compound	space group	theory	result
monoclinic Sr4V4O11	Pm	r²SCAN+U	electrons per atom (filled shells, V 3d) 3.1; band centre from the valence band top (filled shells, V 3d) -3.61 eV; electrons per atom (filled shells, O 2p) 5.1; band centre from the valence band top (filled shells, O 2p) -4.27 eV
tetragonal MgNiIr4Ga2	P4/mmm	r²SCAN	absorption of a small sphere in water (400 to 700 nm) 13 μm²/μm³; absorption of a small sphere in water (700 to 1350 nm) 4.7 μm²/μm³